When an O atom (neighbours Zn at 1.94 Å (which has 4 O), In at 2.07 Å (6 O), In at 2.18 Å (6 O), In at 2.34 Å (6 O); 3.59 Å from the defect) at an O vacancy (charge +2; the missing O was bonded to 2 Ga and 1 Zn; nearest metals Zn at 1.9 Å, Ga at 2.1 Å, Ga at 2.7 Å, In at 3.6 Å and Ga at 3.8 Å) in non-crystalline InGaZnO4 is calculated with HSE06 on r2SCAN geometries (remark: such values missed their lab check; a learned potential made the glass; includes a lasting rearrangement of the glass), the ¹⁷O NMR quadrupolar coupling parameter C_Q is -2.58 MHz and the asymmetry parameter η of the electric field gradient tensor is 0.32.